Simulation summary

1. La1 P2 Pt1 Rh1 in No. 129: DFT-r2SCAN mean Bader charge (La) 1.63 e, mean Bader charge (Rh) -0.32 e, mean Bader charge (Pt) -0.71 e, mean Bader charge (P) -0.30 e